Relaxed structures from a DFT study of the etch step (*O)3Si(NH2) + HF(g) → (*O)3SiF + NH3(g) (HF replacing NH2, with a neighbouring group of the surface as the proton's relay) on α-cristobalite SiO2(101) with 4.9 NH2 per nm²

They can include metastable forms, forms that only their symmetry keeps from distorting, and reference structures, such as a clean host or a free molecule. Many lattices were held, and may come from another functional. Learned potentials proposed many of the starting structures, and made any amorphous part.

A slab (1 F, 25 H, 8 N, 56 O and 32 Si atoms), relaxed in r2SCAN+rVV10 with the first 40 atoms held:
122
Lattice="12.8567 0 0 -2.0524 12.6918 0 0 0 25" pbc="T T F"
H 7.08 2.814 6
H 3.353 5.987 6
H -0.375 9.16 6
H 8.755 12.333 6
H 1.73 0.184 6.474
H 10.859 3.357 6.474
H 7.132 6.53 6.474
H 3.405 9.703 6.474
O 5.86 1.102 7.332
O 2.133 4.275 7.332
O 11.262 7.448 7.332
O 7.535 10.621 7.332
Si 6.589 2.542 7.355
Si 2.862 5.715 7.355
Si -0.866 8.888 7.355
Si 8.264 12.061 7.355
Si 2.254 0.295 7.843
O 9.267 0.518 7.774
Si 11.383 3.467 7.843
O 5.539 3.691 7.774
Si 7.656 6.64 7.843
O 1.812 6.864 7.774
Si 3.929 9.813 7.843
O 10.941 10.037 7.774
O 0 2.816 7.898
O 9.129 5.989 7.898
O 5.402 9.162 7.898
O 1.675 12.335 7.898
Si 5.232 0.017 8.345
O 2.383 1.84 8.29
Si 1.505 3.19 8.345
O 11.512 5.013 8.29
Si 10.634 6.363 8.345
O 7.785 8.186 8.29
Si 6.907 9.536 8.345
O 4.058 11.358 8.29
O 7.806 2.577 8.414
O 4.078 5.75 8.414
O 0.351 8.923 8.414
O 9.481 12.096 8.414
Si 9.106 1.721 8.849
Si 5.374 4.89 8.841
Si 10.779 11.24 8.847
O 10.408 2.678 8.866
O 6.678 5.847 8.87
Si 1.65 8.064 8.851
O 2.957 9.016 8.869
O -0.773 12.193 8.867
O 5.279 0.647 9.832
O 1.557 3.828 9.823
O 10.666 7.009 9.827
O 6.915 10.144 9.844
O 8.922 1.153 10.348
O 5.148 4.276 10.316
O 1.463 7.47 10.343
O 10.551 10.67 10.338
Si 4.7 0.393 11.319
O 0.211 2.151 11.321
Si 0.978 3.574 11.302
O 9.301 5.323 11.283
Si 10.091 6.733 11.305
Si 6.368 9.945 11.346
O 1.871 11.667 11.313
O 5.622 8.51 11.453
O 3.679 1.588 11.694
O -0.059 4.76 11.655
O 9.061 7.902 11.732
O 5.335 11.119 11.721
Si 9.514 1.328 11.844
Si 5.774 4.423 11.793
Si 2.03 7.645 11.848
O -0.203 10.181 11.85
Si -1.673 10.83 11.82
O 7.249 3.772 11.855
O 10.98 0.665 11.955
O 3.506 6.98 11.977
O 5.922 5.992 12.187
O 9.653 2.885 12.281
Si 8.74 4.218 12.323
O 2.17 9.197 12.258
O -1.558 12.376 12.282
O 5.901 0.425 12.404
Si 12.502 1.06 12.376
O 2.179 3.612 12.382
O 11.283 6.739 12.393
Si 5.029 7.327 12.363
O 7.605 9.999 12.388
Si 1.295 10.562 12.359
Si 3.476 2.744 12.823
Si -0.254 5.889 12.806
Si 8.887 9.105 12.8
O 10.207 10.038 12.842
O 8.503 0.593 12.861
O 4.806 3.683 12.851
O 1.047 6.855 12.861
Si 5.172 12.284 12.85
N -0.154 1.711 13.94
N 8.836 4.89 13.896
H 8.355 5.776 14.02
N 5.114 7.809 14.042
N 1.356 11.095 13.955
H -0.343 2.703 14.071
H 1.16 12.049 14.212
N -0.502 5.169 14.328
H 6.044 8.168 14.268
N 8.535 8.422 14.339
N 3.186 2.187 14.391
N 5.111 11.626 14.401
H 2.249 1.868 14.608
H 11.392 5.106 14.637
H 4.973 7.003 14.648
H 1.93 10.598 14.623
H 12.343 1.184 14.724
H 8.594 4.276 14.663
H 9.277 7.842 14.717
H 4.096 8.761 14.657
H 4.401 10.967 14.698
H 3.901 1.752 14.951
H 8.283 9.101 15.049
H 0.124 5.38 15.089
F 3.459 9.341 15.179
H 5.49 12.148 15.174

A slab (1 F, 25 H, 8 N, 56 O and 32 Si atoms), relaxed in r2SCAN+rVV10 with the first 40 atoms held:
122
Lattice="12.8567 0 0 -2.0524 12.6918 0 0 0 25" pbc="T T F"
H 7.08 2.814 6
H 3.353 5.987 6
H -0.375 9.16 6
H 8.755 12.333 6
H 1.73 0.184 6.474
H 10.859 3.357 6.474
H 7.132 6.53 6.474
H 3.405 9.703 6.474
O 5.86 1.102 7.332
O 2.133 4.275 7.332
O 11.262 7.448 7.332
O 7.535 10.621 7.332
Si 6.589 2.542 7.355
Si 2.862 5.715 7.355
Si -0.866 8.888 7.355
Si 8.264 12.061 7.355
Si 2.254 0.295 7.843
O 9.267 0.518 7.774
Si 11.383 3.467 7.843
O 5.539 3.691 7.774
Si 7.656 6.64 7.843
O 1.812 6.864 7.774
Si 3.929 9.813 7.843
O 10.941 10.037 7.774
O 0 2.816 7.898
O 9.129 5.989 7.898
O 5.402 9.162 7.898
O 1.675 12.335 7.898
Si 5.232 0.017 8.345
O 2.383 1.84 8.29
Si 1.505 3.19 8.345
O 11.512 5.013 8.29
Si 10.634 6.363 8.345
O 7.785 8.186 8.29
Si 6.907 9.536 8.345
O 4.058 11.358 8.29
O 7.806 2.577 8.414
O 4.078 5.75 8.414
O 0.351 8.923 8.414
O 9.481 12.096 8.414
Si 5.377 4.895 8.843
Si 1.645 8.065 8.843
Si 10.774 11.241 8.846
Si 9.105 1.717 8.852
O 10.407 2.678 8.863
O 6.681 5.85 8.871
O 2.961 9.005 8.872
O -0.773 12.187 8.868
O 1.536 3.796 9.837
O 10.658 6.986 9.838
O 7.003 10.189 9.816
O 5.295 0.592 9.862
O 8.897 1.131 10.328
O 1.407 7.455 10.323
O 10.521 10.664 10.332
O 5.145 4.366 10.351
O 5.64 8.482 11.196
O 0.174 2.066 11.307
Si 0.944 3.488 11.303
O 9.365 5.214 11.286
Si 10.108 6.646 11.312
Si 6.407 9.942 11.281
O 1.896 11.591 11.321
Si 4.737 0.321 11.367
O 3.713 1.54 11.704
O -0.103 4.662 11.676
O 5.431 11.096 11.73
Si 5.736 4.468 11.847
Si 1.957 7.617 11.826
O 9.034 7.76 11.777
Si -1.731 10.792 11.824
Si 9.403 1.22 11.864
O 7.215 3.852 11.912
O 3.474 7.017 11.903
O -0.253 10.169 11.856
O 10.903 0.593 11.961
Si 4.996 7.395 12.162
O 9.576 2.783 12.316
Si 8.749 4.156 12.348
O 5.85 6.048 12.325
O 2.067 9.14 12.301
O -1.644 12.319 12.346
Si 12.412 1.012 12.379
O 2.144 3.527 12.382
O 11.307 6.691 12.393
O 7.566 9.832 12.402
Si 1.243 10.542 12.375
O 5.857 0.327 12.525
O 8.378 0.49 12.817
Si 3.464 2.69 12.822
Si -0.26 5.804 12.815
O 1.066 6.739 12.846
Si 8.872 8.985 12.815
O 10.169 9.943 12.824
O 4.749 3.699 12.855
Si 5.056 12.057 13.045
F 3.887 10.711 13.509
H 4.557 9.244 13.671
N 5.036 8.291 13.77
N -0.247 1.7 13.93
N 8.89 4.828 13.927
H -0.398 2.702 14.034
N 1.123 11.093 13.98
H 8.32 5.653 14.088
H 6.008 8.459 14.064
H 0.397 11.776 14.155
N -0.516 5.117 14.349
N 3.171 2.151 14.403
N 8.508 8.344 14.375
H 1.997 11.385 14.397
H 4.569 7.787 14.522
H 2.222 1.834 14.575
H 12.203 1.213 14.717
H 8.716 4.168 14.676
H 11.38 5.073 14.665
H 9.182 7.666 14.716
N 5.542 11.878 14.692
H 3.848 1.554 14.854
H 0.129 5.291 15.104
H 8.4 9.053 15.092
H 6.198 12.538 15.076
H 4.942 11.458 15.38

A slab (1 F, 25 H, 8 N, 56 O and 32 Si atoms), relaxed in r2SCAN+rVV10 with the first 40 atoms held:
122
Lattice="12.8567 0 0 -2.0524 12.6918 0 0 0 25" pbc="T T F"
H 7.08 2.814 6
H 3.353 5.987 6
H -0.375 9.16 6
H 8.755 12.333 6
H 1.73 0.184 6.474
H 10.859 3.357 6.474
H 7.132 6.53 6.474
H 3.405 9.703 6.474
O 5.86 1.102 7.332
O 2.133 4.275 7.332
O 11.262 7.448 7.332
O 7.535 10.621 7.332
Si 6.589 2.542 7.355
Si 2.862 5.715 7.355
Si -0.866 8.888 7.355
Si 8.264 12.061 7.355
Si 2.254 0.295 7.843
O 9.267 0.518 7.774
Si 11.383 3.467 7.843
O 5.539 3.691 7.774
Si 7.656 6.64 7.843
O 1.812 6.864 7.774
Si 3.929 9.813 7.843
O 10.941 10.037 7.774
O 0 2.816 7.898
O 9.129 5.989 7.898
O 5.402 9.162 7.898
O 1.675 12.335 7.898
Si 5.232 0.017 8.345
O 2.383 1.84 8.29
Si 1.505 3.19 8.345
O 11.512 5.013 8.29
Si 10.634 6.363 8.345
O 7.785 8.186 8.29
Si 6.907 9.536 8.345
O 4.058 11.358 8.29
O 7.806 2.577 8.414
O 4.078 5.75 8.414
O 0.351 8.923 8.414
O 9.481 12.096 8.414
Si 5.377 4.895 8.843
Si 1.645 8.065 8.843
Si 10.774 11.241 8.846
Si 9.105 1.717 8.853
O 10.407 2.678 8.863
O 6.681 5.85 8.872
O 2.961 9.005 8.872
O -0.773 12.187 8.868
O 1.537 3.796 9.837
O 10.658 6.986 9.839
O 7.002 10.19 9.816
O 5.296 0.592 9.862
O 8.9 1.134 10.33
O 1.405 7.456 10.323
O 10.521 10.661 10.33
O 5.142 4.367 10.351
O 5.653 8.471 11.196
O 0.181 2.06 11.306
Si 0.949 3.483 11.304
O 9.377 5.204 11.284
Si 10.113 6.639 11.313
Si 6.412 9.935 11.283
O 1.906 11.583 11.318
Si 4.742 0.315 11.367
O 3.714 1.53 11.706
O -0.099 4.655 11.681
O 5.428 11.079 11.737
Si 5.738 4.463 11.846
Si 1.959 7.613 11.824
O 9.035 7.748 11.784
O -0.247 10.165 11.845
Si -1.727 10.784 11.821
Si 9.405 1.217 11.867
O 7.217 3.849 11.9
O 3.477 7.014 11.893
O 10.908 0.596 11.963
Si 4.998 7.389 12.16
O 9.57 2.777 12.332
Si 8.748 4.154 12.348
O 5.849 6.042 12.332
O 2.07 9.134 12.305
O -1.641 12.311 12.345
Si 12.42 1.006 12.378
O 2.15 3.522 12.382
O 11.313 6.687 12.392
O 7.576 9.83 12.398
Si 1.246 10.538 12.371
O 5.864 0.324 12.524
O 8.385 0.474 12.815
Si 3.469 2.683 12.823
Si -0.256 5.799 12.817
O 1.073 6.732 12.845
Si 8.877 8.979 12.816
O 10.179 9.931 12.821
O 4.756 3.688 12.854
Si 5.058 12.049 13.047
F 3.881 10.711 13.516
H 4.548 9.241 13.666
N 5.025 8.287 13.767
N -0.228 1.689 13.931
N 8.874 4.844 13.919
H -0.395 2.687 14.041
N 1.118 11.093 13.974
H 8.33 5.691 14.051
H 5.994 8.454 14.07
H 0.391 11.779 14.14
N 3.176 2.146 14.404
N -0.514 5.116 14.352
N 8.511 8.346 14.378
H 1.989 11.386 14.396
H 4.55 7.782 14.514
H 2.227 1.828 14.576
H 12.234 1.191 14.718
H 8.656 4.206 14.676
H 11.382 5.07 14.667
H 9.189 7.677 14.73
N 5.544 11.873 14.694
H 3.854 1.551 14.857
H 0.131 5.287 15.107
H 8.39 9.06 15.089
H 6.203 12.531 15.077
H 4.941 11.458 15.384

A slab (1 F, 25 H, 8 N, 56 O and 32 Si atoms), relaxed in r2SCAN+rVV10 with the first 40 atoms held:
122
Lattice="12.8567 0 0 -2.0524 12.6918 0 0 0 25" pbc="T T F"
H 7.08 2.814 6
H 3.353 5.987 6
H -0.375 9.16 6
H 8.755 12.333 6
H 1.73 0.184 6.474
H 10.859 3.357 6.474
H 7.132 6.53 6.474
H 3.405 9.703 6.474
O 5.86 1.102 7.332
O 2.133 4.275 7.332
O 11.262 7.448 7.332
O 7.535 10.621 7.332
Si 6.589 2.542 7.355
Si 2.862 5.715 7.355
Si -0.866 8.888 7.355
Si 8.264 12.061 7.355
Si 2.254 0.295 7.843
O 9.267 0.518 7.774
Si 11.383 3.467 7.843
O 5.539 3.691 7.774
Si 7.656 6.64 7.843
O 1.812 6.864 7.774
Si 3.929 9.813 7.843
O 10.941 10.037 7.774
O 0 2.816 7.898
O 9.129 5.989 7.898
O 5.402 9.162 7.898
O 1.675 12.335 7.898
Si 5.232 0.017 8.345
O 2.383 1.84 8.29
Si 1.505 3.19 8.345
O 11.512 5.013 8.29
Si 10.634 6.363 8.345
O 7.785 8.186 8.29
Si 6.907 9.536 8.345
O 4.058 11.358 8.29
O 7.806 2.577 8.414
O 4.078 5.75 8.414
O 0.351 8.923 8.414
O 9.481 12.096 8.414
Si 1.648 8.066 8.85
Si 10.779 11.24 8.847
Si 9.103 1.717 8.857
O 10.408 2.672 8.867
Si 5.378 4.893 8.85
O 6.682 5.849 8.867
O 2.958 9.014 8.869
O -0.773 12.191 8.87
O 5.261 0.676 9.809
O 1.549 3.8 9.834
O 10.723 7.002 9.82
O 6.882 10.191 9.829
O 1.428 7.497 10.348
O 10.556 10.672 10.346
O 8.916 1.14 10.359
O 5.184 4.331 10.352
Si 4.811 0.322 11.319
O 0.211 2.072 11.314
Si 0.994 3.492 11.313
O 9.412 5.249 11.259
Si 10.169 6.673 11.29
O 5.695 8.387 11.3
Si 6.401 9.841 11.327
O 2.065 11.544 11.288
O -0.038 4.667 11.712
O 9.102 7.811 11.689
O 3.724 1.426 11.795
Si 5.792 4.422 11.848
O 3.539 6.97 11.849
Si 2.055 7.61 11.833
O -0.156 10.211 11.82
Si -1.655 10.792 11.823
Si 9.481 1.3 11.868
O 7.286 3.818 11.901
O 5.367 10.916 11.943
O 10.946 0.611 11.987
O 6.096 0.386 12.266
O 9.657 2.845 12.307
Si 8.798 4.213 12.34
Si 5.038 7.334 12.338
O 2.187 9.144 12.334
O 7.698 9.868 12.296
Si 1.344 10.537 12.34
Si 12.471 1.02 12.393
O 2.215 3.495 12.365
O 5.887 5.961 12.371
O 11.363 6.709 12.374
O -1.604 12.318 12.362
Si 3.512 2.647 12.847
O 4.838 3.586 12.842
Si -0.201 5.835 12.825
Si 8.965 8.99 12.781
O 10.291 9.914 12.843
O 8.484 0.589 12.919
O 1.121 6.773 12.857
Si 5.225 12.168 12.99
N -0.187 1.713 13.939
N 8.973 4.911 13.891
N 5.112 8.046 13.913
N 1.269 11.143 13.93
H -0.345 2.713 14.047
H 8.769 5.901 13.994
H 4.447 8.809 14.022
H 7.508 11.27 13.973
H 0.614 11.905 14.061
N 8.667 8.382 14.34
N 6.558 11.231 14.325
F 4.276 11.874 14.3
N 3.194 2.175 14.445
N -0.465 5.154 14.362
H 2.153 11.393 14.357
H 6.333 10.25 14.484
H 2.24 1.889 14.633
H 11.419 5.078 14.642
H 7.72 8.19 14.635
H 12.315 1.22 14.746
H 8.593 4.401 14.677
H 4.939 7.388 14.667
H 3.863 1.617 14.954
H 0.129 5.417 15.133
H 9.309 8.515 15.103
H 6.508 11.72 15.213

A slab (1 F, 25 H, 8 N, 56 O and 32 Si atoms), relaxed in r2SCAN+rVV10 with the first 40 atoms held:
122
Lattice="12.8567 0 0 -2.0524 12.6918 0 0 0 25" pbc="T T F"
H 7.08 2.814 6
H 3.353 5.987 6
H -0.375 9.16 6
H 8.755 12.333 6
H 1.73 0.184 6.474
H 10.859 3.357 6.474
H 7.132 6.53 6.474
H 3.405 9.703 6.474
O 5.86 1.102 7.332
O 2.133 4.275 7.332
O 11.262 7.448 7.332
O 7.535 10.621 7.332
Si 6.589 2.542 7.355
Si 2.862 5.715 7.355
Si -0.866 8.888 7.355
Si 8.264 12.061 7.355
Si 2.254 0.295 7.843
O 9.267 0.518 7.774
Si 11.383 3.467 7.843
O 5.539 3.691 7.774
Si 7.656 6.64 7.843
O 1.812 6.864 7.774
Si 3.929 9.813 7.843
O 10.941 10.037 7.774
O 0 2.816 7.898
O 9.129 5.989 7.898
O 5.402 9.162 7.898
O 1.675 12.335 7.898
Si 5.232 0.017 8.345
O 2.383 1.84 8.29
Si 1.505 3.19 8.345
O 11.512 5.013 8.29
Si 10.634 6.363 8.345
O 7.785 8.186 8.29
Si 6.907 9.536 8.345
O 4.058 11.358 8.29
O 7.806 2.577 8.414
O 4.078 5.75 8.414
O 0.351 8.923 8.414
O 9.481 12.096 8.414
Si 9.106 1.721 8.848
O 10.41 2.674 8.868
Si 5.377 4.891 8.852
O 6.681 5.847 8.868
Si 1.649 8.066 8.853
O 2.956 9.018 8.867
Si 10.778 11.238 8.851
O -0.772 12.191 8.868
O 5.281 0.646 9.831
O 1.54 3.822 9.827
O 10.66 7.006 9.821
O 6.927 10.173 9.827
O 8.908 1.148 10.347
O 5.181 4.308 10.347
O 10.554 10.676 10.348
O 1.442 7.505 10.354
Si 4.656 0.376 11.291
O 0.182 2.139 11.318
Si 0.949 3.566 11.302
O 9.316 5.316 11.311
Si 10.079 6.744 11.299
O 5.621 8.47 11.346
Si 6.378 9.897 11.312
O 1.857 11.637 11.276
O 3.626 1.562 11.651
O -0.084 4.751 11.665
O 9.028 7.912 11.676
O 5.314 11.056 11.707
Si 9.489 1.321 11.847
Si -1.704 10.82 11.845
Si 5.754 4.448 11.854
O 3.503 7.012 11.941
Si 2.024 7.654 11.857
O -0.225 10.191 11.901
O 10.951 0.658 11.984
O 7.236 3.82 11.969
O 9.6 2.863 12.307
O 5.852 5.995 12.315
O 2.142 9.201 12.324
O -1.602 12.366 12.322
O 5.859 0.408 12.388
Si 12.476 1.065 12.392
O 2.155 3.585 12.378
Si 8.75 4.244 12.385
O 11.292 6.776 12.361
Si 5.02 7.38 12.383
O 7.592 9.974 12.367
Si 1.278 10.575 12.372
Si 5.131 12.268 12.747
O 8.477 0.527 12.843
Si 3.447 2.702 12.801
Si -0.272 5.901 12.801
Si 8.869 9.061 12.816
O 4.772 3.637 12.855
O 1.046 6.845 12.863
O 10.184 10.011 12.86
N -0.174 1.74 13.944
N 8.959 4.911 13.938
N 1.358 11.208 13.94
N 5.216 8.007 13.959
H -0.338 2.738 14.064
H 8.842 5.912 14.078
H 4.962 8.973 14.128
H 1.243 12.203 14.1
F 4.938 11.641 14.195
N 3.196 1.98 14.319
N -0.532 5.179 14.324
N 8.619 8.341 14.34
H 7.639 8.091 14.47
H 2.226 1.876 14.6
H 11.342 5.066 14.56
H 2.024 10.817 14.589
H 8.435 11.759 14.602
H 12.302 1.229 14.731
H 8.608 4.404 14.739
H 4.924 7.435 14.739
H 9.986 11.407 14.972
H 3.791 2.219 15.097
H -0.021 5.548 15.113
H 8.876 8.963 15.104
N 9.041 11.416 15.343
H 9.003 12.084 16.104

A slab (1 F, 25 H, 8 N, 56 O and 32 Si atoms), relaxed in r2SCAN+rVV10 with the first 40 atoms held:
122
Lattice="12.8567 0 0 -2.0524 12.6918 0 0 0 25" pbc="T T F"
H 7.08 2.814 6
H 3.353 5.987 6
H -0.375 9.16 6
H 8.755 12.333 6
H 1.73 0.184 6.474
H 10.859 3.357 6.474
H 7.132 6.53 6.474
H 3.405 9.703 6.474
O 5.86 1.102 7.332
O 2.133 4.275 7.332
O 11.262 7.448 7.332
O 7.535 10.621 7.332
Si 6.589 2.542 7.355
Si 2.862 5.715 7.355
Si -0.866 8.888 7.355
Si 8.264 12.061 7.355
Si 2.254 0.295 7.843
O 9.267 0.518 7.774
Si 11.383 3.467 7.843
O 5.539 3.691 7.774
Si 7.656 6.64 7.843
O 1.812 6.864 7.774
Si 3.929 9.813 7.843
O 10.941 10.037 7.774
O 0 2.816 7.898
O 9.129 5.989 7.898
O 5.402 9.162 7.898
O 1.675 12.335 7.898
Si 5.232 0.017 8.345
O 2.383 1.84 8.29
Si 1.505 3.19 8.345
O 11.512 5.013 8.29
Si 10.634 6.363 8.345
O 7.785 8.186 8.29
Si 6.907 9.536 8.345
O 4.058 11.358 8.29
O 7.806 2.577 8.414
O 4.078 5.75 8.414
O 0.351 8.923 8.414
O 9.481 12.096 8.414
Si 5.376 4.891 8.849
Si 1.647 8.066 8.848
Si 10.781 11.241 8.845
Si 9.104 1.719 8.851
O 10.408 2.674 8.867
O 6.68 5.847 8.869
O 2.957 9.014 8.87
O -0.772 12.195 8.865
O 5.278 0.651 9.826
O 1.548 3.836 9.82
O 10.637 6.986 9.835
O 6.971 10.146 9.839
O 8.903 1.138 10.345
O 5.161 4.314 10.343
O 1.415 7.502 10.347
O 10.589 10.666 10.337
Si 4.686 0.408 11.303
O 0.147 2.196 11.307
Si 0.945 3.602 11.293
Si 10.057 6.775 11.326
O 5.571 8.505 11.331
Si 6.364 9.922 11.311
O 1.865 11.676 11.324
O 9.273 5.36 11.389
O -0.068 4.808 11.643
O 5.341 11.129 11.623
O 3.657 1.602 11.651
O 9.055 7.983 11.701
Si 9.485 1.305 11.846
Si 5.743 4.475 11.843
Si 1.984 7.663 11.849
Si -1.69 10.866 11.833
O 7.215 3.835 11.946
O 3.455 6.994 11.937
O 10.959 0.658 11.959
O -0.226 10.197 11.966
O -1.551 12.426 12.244
O 9.6 2.861 12.274
O 5.848 6.041 12.263
Si 4.968 7.392 12.325
O 2.131 9.207 12.306
O 5.885 0.423 12.388
Si 12.476 1.087 12.362
O 2.144 3.603 12.376
Si 8.728 4.222 12.404
O 11.28 6.803 12.382
Si 1.291 10.598 12.387
O 7.51 9.909 12.451
Si 3.449 2.736 12.798
Si -0.289 5.92 12.806
O 10.153 10.131 12.844
Si 5.142 12.246 12.791
O 8.497 0.519 12.864
O 4.751 3.702 12.863
O 1.022 6.879 12.888
Si 8.881 9.127 12.857
N -0.175 1.735 13.928
N 1.502 11.255 13.947
N 8.897 4.766 14.013
N 5.035 8.003 13.962
H 5.217 9.007 14.042
H -0.386 2.722 14.064
H 1.338 12.253 14.068
N 3.2 2.002 14.315
N -0.569 5.18 14.314
H 8.334 5.566 14.291
N 4.907 11.475 14.294
N 8.781 8.576 14.445
H 4.176 7.827 14.475
H 2.224 1.895 14.576
H 11.31 5.12 14.584
H 3.937 11.388 14.582
H 12.336 1.197 14.712
H 8.772 4.045 14.715
H 6.059 7.204 14.747
H 1.115 10.748 14.733
H 8.067 7.939 14.777
H 9.648 8.436 14.94
H 3.761 2.303 15.098
H 0.022 5.407 15.098
H 5.503 11.719 15.07
F 6.738 6.663 15.262

A slab (1 F, 25 H, 8 N, 56 O and 32 Si atoms), relaxed in r2SCAN+rVV10 with the first 40 atoms held:
122
Lattice="12.8567 0 0 -2.0524 12.6918 0 0 0 25" pbc="T T F"
H 7.08 2.814 6
H 3.353 5.987 6
H -0.375 9.16 6
H 8.755 12.333 6
H 1.73 0.184 6.474
H 10.859 3.357 6.474
H 7.132 6.53 6.474
H 3.405 9.703 6.474
O 5.86 1.102 7.332
O 2.133 4.275 7.332
O 11.262 7.448 7.332
O 7.535 10.621 7.332
Si 6.589 2.542 7.355
Si 2.862 5.715 7.355
Si -0.866 8.888 7.355
Si 8.264 12.061 7.355
Si 2.254 0.295 7.843
O 9.267 0.518 7.774
Si 11.383 3.467 7.843
O 5.539 3.691 7.774
Si 7.656 6.64 7.843
O 1.812 6.864 7.774
Si 3.929 9.813 7.843
O 10.941 10.037 7.774
O 0 2.816 7.898
O 9.129 5.989 7.898
O 5.402 9.162 7.898
O 1.675 12.335 7.898
Si 5.232 0.017 8.345
O 2.383 1.84 8.29
Si 1.505 3.19 8.345
O 11.512 5.013 8.29
Si 10.634 6.363 8.345
O 7.785 8.186 8.29
Si 6.907 9.536 8.345
O 4.058 11.358 8.29
O 7.806 2.577 8.414
O 4.078 5.75 8.414
O 0.351 8.923 8.414
O 9.481 12.096 8.414
Si 1.647 8.064 8.847
Si 10.782 11.241 8.848
Si 9.104 1.72 8.853
O 10.408 2.674 8.867
Si 5.375 4.894 8.852
O 6.683 5.846 8.868
O 2.955 9.016 8.868
O -0.773 12.196 8.865
O 5.259 0.643 9.83
O 1.535 3.833 9.822
O 10.668 6.991 9.831
O 6.961 10.153 9.837
O 1.42 7.464 10.327
O 10.594 10.666 10.343
O 8.901 1.152 10.353
O 5.158 4.352 10.36
Si 4.653 0.424 11.308
O 0.152 2.182 11.321
Si 0.932 3.6 11.296
O 9.283 5.332 11.325
Si 10.069 6.746 11.303
O 5.529 8.504 11.294
Si 6.322 9.918 11.294
O 1.784 11.721 11.345
O 3.656 1.648 11.643
O -0.097 4.795 11.644
O 5.301 11.122 11.619
O 9.049 7.944 11.667
Si 1.991 7.657 11.827
Si 9.464 1.313 11.862
Si 5.725 4.507 11.868
O 3.461 6.99 11.934
Si -1.706 10.852 11.852
O 10.941 0.677 11.986
O 7.197 3.857 11.967
O -0.242 10.197 12.015
O 2.149 9.218 12.197
O 9.56 2.865 12.317
O 5.845 6.063 12.334
Si 4.958 7.418 12.349
O -1.594 12.407 12.283
O 5.866 0.432 12.379
Si 12.464 1.089 12.384
O 2.131 3.628 12.377
Si 8.717 4.244 12.384
O 11.248 6.773 12.406
O 7.482 9.909 12.43
Si 1.296 10.582 12.393
Si 3.434 2.761 12.806
Si -0.285 5.918 12.805
Si 8.834 9.09 12.791
O 10.109 10.089 12.829
Si 5.114 12.244 12.784
O 8.473 0.512 12.863
O 4.735 3.731 12.886
O 1.003 6.895 12.854
N -0.173 1.746 13.943
N 4.989 8.109 13.945
N 8.904 4.906 13.95
H 5.222 9.105 13.983
N 1.608 11.122 13.968
H -0.342 2.741 14.077
H 8.558 5.855 14.081
N 3.178 2.025 14.318
N -0.512 5.182 14.325
N 8.595 8.353 14.322
N 4.913 11.455 14.285
H 1.32 12.046 14.269
H 3.942 11.24 14.505
H 2.201 1.888 14.561
H 11.376 5.074 14.607
H 5.612 7.622 14.58
H 12.343 1.224 14.738
H 8.605 4.332 14.728
H 3.577 8.306 14.731
H 1.624 10.44 14.716
H 9.447 8.052 14.783
H 8.053 8.897 14.981
H 3.715 2.337 15.113
H 0.067 5.485 15.095
H 5.374 11.854 15.091
F 2.781 8.537 15.253

A slab (1 F, 25 H, 8 N, 56 O and 32 Si atoms), relaxed in r2SCAN+rVV10 with the first 40 atoms held:
122
Lattice="12.8567 0 0 -2.0524 12.6918 0 0 0 25" pbc="T T F"
H 7.08 2.814 6
H 3.353 5.987 6
H -0.375 9.16 6
H 8.755 12.333 6
H 1.73 0.184 6.474
H 10.859 3.357 6.474
H 7.132 6.53 6.474
H 3.405 9.703 6.474
O 5.86 1.102 7.332
O 2.133 4.275 7.332
O 11.262 7.448 7.332
O 7.535 10.621 7.332
Si 6.589 2.542 7.355
Si 2.862 5.715 7.355
Si -0.866 8.888 7.355
Si 8.264 12.061 7.355
Si 2.254 0.295 7.843
O 9.267 0.518 7.774
Si 11.383 3.467 7.843
O 5.539 3.691 7.774
Si 7.656 6.64 7.843
O 1.812 6.864 7.774
Si 3.929 9.813 7.843
O 10.941 10.037 7.774
O 0 2.816 7.898
O 9.129 5.989 7.898
O 5.402 9.162 7.898
O 1.675 12.335 7.898
Si 5.232 0.017 8.345
O 2.383 1.84 8.29
Si 1.505 3.19 8.345
O 11.512 5.013 8.29
Si 10.634 6.363 8.345
O 7.785 8.186 8.29
Si 6.907 9.536 8.345
O 4.058 11.358 8.29
O 7.806 2.577 8.414
O 4.078 5.75 8.414
O 0.351 8.923 8.414
O 9.481 12.096 8.414
Si 1.643 8.067 8.844
Si 10.78 11.24 8.846
Si 9.104 1.72 8.852
O 10.409 2.674 8.867
Si 5.377 4.893 8.852
O 6.681 5.848 8.869
O 2.957 9.01 8.872
O -0.771 12.193 8.867
O 5.279 0.643 9.828
O 1.55 3.829 9.824
O 10.695 6.989 9.826
O 6.945 10.128 9.853
O 8.903 1.149 10.348
O 1.366 7.505 10.334
O 10.58 10.662 10.338
O 5.17 4.342 10.36
Si 4.694 0.392 11.307
O 0.181 2.149 11.306
Si 0.953 3.568 11.296
O 9.307 5.335 11.323
Si 10.093 6.749 11.296
Si 6.368 9.914 11.345
O 1.897 11.645 11.335
O 5.569 8.498 11.381
O 3.646 1.575 11.642
O 9.088 7.96 11.632
O -0.08 4.758 11.652
O 5.364 11.118 11.706
O 3.449 6.965 11.808
Si 1.975 7.632 11.818
Si -1.69 10.831 11.835
Si 9.482 1.31 11.853
Si 5.74 4.472 11.869
O -0.216 10.175 11.937
O 10.958 0.663 11.951
O 7.223 3.858 11.965
O 9.593 2.866 12.292
Si 4.926 7.37 12.325
O 2.131 9.168 12.319
O -1.573 12.383 12.277
O 5.887 0.44 12.391
Si 12.477 1.062 12.368
O 2.151 3.584 12.381
Si 8.748 4.244 12.383
O 5.814 6.026 12.359
O 11.284 6.767 12.39
Si 1.296 10.568 12.383
O 7.545 9.885 12.457
Si 3.448 2.701 12.799
Si -0.279 5.881 12.807
Si 8.893 9.056 12.816
O 10.176 10.052 12.843
Si 5.133 12.269 12.849
O 8.501 0.527 12.867
O 4.758 3.66 12.867
O 1.04 6.83 12.87
N -0.177 1.72 13.93
N 8.942 4.902 13.946
N 4.786 8.019 13.947
H 4.095 8.773 13.936
N 1.47 11.221 13.948
H -0.38 2.71 14.054
H 8.663 5.875 14.074
H 1.33 12.224 14.06
N 3.191 1.964 14.31
N -0.55 5.156 14.322
N 8.722 8.271 14.315
N 4.815 11.675 14.392
H 2.22 1.873 14.59
H 11.331 5.057 14.585
H 4.433 7.317 14.593
H 3.849 11.46 14.608
H 12.307 1.197 14.712
H 8.614 4.349 14.727
H 1.046 10.731 14.724
H 9.579 8.098 14.824
H 5.803 8.733 14.835
H 8.002 8.623 14.941
H 5.468 11.095 14.902
H 3.794 2.182 15.088
H 0.036 5.379 15.11
F 6.323 9.243 15.525
